Calculated properties

compound & symmetry & functional & formation enthalpy [eV per atom] \\
\hline
Sn2GeTe3 & Cmc21 & r2SCAN+rVV10 & -0.17 \\
trigonal Na₂Cd₃SnO₆ & P3₁12 & DFT (r2SCAN) & -1.59 \\